Q: What does v2-sregTM give for In5CP4 (I4/m)?
A: The DOS within ~0.4 eV of E_F is 0.504 states/eV per atom.